{"compound": "LiInP2O7", "space_group": "P2_1, #4", "system": "Mg on the Li site, 1-in-6 replacement", "method": "optB88-vdW", "total spin moment per cell [μB]": 1, "largest single-site spin moment (m_max) [μB]": 0.435}
{"compound": "PtIn2", "space_group": "Fm-3m", "system": "V substituting for Pt, 1 in 8", "method": "DFT (r2SCAN)", "substitution energy [eV]": 2.99}
{"compound": "(101) HfZr4C4 surface", "space_group": "I4/m, #87", "system": "11.8 Å thick", "method": "hybrid DFT (HSE06)", "DOS near EF (about ±0.2 eV) [states/eV per atom]": 0.301}
{"compound": "Mg3ZnO4", "space_group": "Imm2", "system": "Ga substituting for Zn, 1 in 4", "method": "DFT (r2SCAN)", "unit cell dimension a [Å]": 3.501, "b-axis lattice constant [Å]": 16.95, "cell parameter along the c axis [Å]": 6.032, "average bond length at the dopant site (5 nearest neighbors) [Å]": 1.981, "relative variation of the volume per atom [%]": 1.060}
{"compound": "AgPd5Cd2", "space_group": "I4/mmm, #139", "method": "DFT (r2SCAN)", "ΔHf [eV atom⁻¹]": -0.27}
{"compound": "(100) Mg2Ru2Sn surface", "space_group": "P4/mbm, #127", "system": "6.6 Å thick", "method": "r²SCAN+SOC", "DOS near EF (about ±0.2 eV) [states/eV per atom]": 0.828}
{"compound": "(100) BaTiPt surface", "space_group": "P4/nmm, #129", "system": "11.3 Å thick", "method": "PET-MAD-S 1.6 (machine-learned potential)", "specific surface energy [J/m2]": 1.02}
{"compound": "TaIr", "space_group": "P4/mmm", "system": "neutral Ta vacancy, 32-atom cell", "method": "vdW-DF-cx", "DOS near EF (about ±0.4 eV) [states/eV per atom]": 0.730}
{"compound": "Co3B2O6", "space_group": "Pnnm", "system": "Al substituting for Co (site 1 of 2), 1 in 12", "method": "DFT (PBEsol)", "remark": "not the ground state", "total spin moment per cell [μB]": 32, "largest single-site spin moment (m_max) [μB]": 2.534}
{"compound": "(110) Mg3BN3 surface", "space_group": "P4/mmm, #123", "system": "10.9 Å thick", "method": "DFT (r2SCAN)", "specific surface energy [J/m2]": 0.82}
{"compound": "MgInVCl6", "space_group": "P312, #149", "method": "mBEEF", "remark": "doubtful: it includes the strain energy of another functional's geometry", "ΔHf [eV atom⁻¹]": -1.62}
{"compound": "(100) Mo3Al8 surface", "space_group": "C2/m, #12", "system": "9.0 Å thick", "method": "r²SCAN+SOC", "DOS near EF (about ±0.2 eV) [states/eV per atom]": 0.521}
{"compound": "(11-20) Sc2SbSe surface", "space_group": "R-3m, #166", "system": "9.9 Å thick", "method": "DFT (r2SCAN)", "DOS near EF (about ±0.2 eV) [states/eV per atom]": 0.495}
{"compound": "C15 ZrCr2", "system": "W on the Zr site, 1-in-8 replacement", "method": "DFT (r2SCAN)", "unit cell dimension a [Å]": 7.047, "average bond length at the dopant site (16 nearest neighbors) [Å]": 2.925, "relative variation of the volume per atom [%]": -1.870}
{"compound": "(001) Pd2Ni surface", "space_group": "I4/mmm, #139", "system": "10.9 Å thick", "method": "WC", "remark": "doubtful: it includes the strain energy of another functional's geometry", "specific surface energy [J/m2]": 1.78}
{"compound": "Ir3Zn", "space_group": "P-6m2, #187", "system": "neutral Zn vacancy, 36-atom supercell", "method": "DFT (PBEsol)", "DOS near EF (about ±0.4 eV) [states/eV per atom]": 1.007}
{"compound": "Mn2GeBr6", "space_group": "C2/m, #12", "method": "vdW-DF-C09", "total magnetic moment per atom [μB/atom]": 1.11}
{"compound": "Ca2MnBr6", "space_group": "C2/m", "method": "SCAN", "remark": "doubtful", "harmonic mean of the directional hole effective masses [m_e]": 1.158}
{"compound": "ordered ZrRhSb0.75As0.25", "space_group": "P-43m, #215", "method": "DFT (PBEsol)", "remark": "doubtful", "low-frequency dielectric constant": 22.8}
{"compound": "YPt4GaAl2", "space_group": "R-3m, #166", "system": "neutral Y vacancy, 32-atom supercell", "method": "rev-vdW-DF2", "DOS near EF (about ±0.4 eV) [states/eV per atom]": 0.338}
{"compound": "Heusler Co2MnGa", "space_group": "Fm-3m, #225", "system": "Zn on the Co site, 1-in-16 replacement", "method": "TM", "remark": "doubtful: it includes the strain energy of another functional's geometry", "substitution energy [eV]": 0.77}
{"compound": "(100) CsHO surface", "space_group": "Pnma, #62", "system": "8.8 Å thick", "method": "r²SCAN+rVV10", "valence band maximum below the vacuum level [eV]": 3.79}
{"compound": "V3W3Ge2", "space_group": "R32, #155", "method": "PET-OMat-S (machine-learned potential)", "softest optical mode frequency at q = 0 (negative if unstable) [cm^-1]": 112.3}
{"compound": "(110) Rh2Sn surface", "space_group": "Pnma, #62", "system": "5.0 Å thick", "method": "DFT (r2SCAN)", "specific surface energy [J/m2]": 1.67}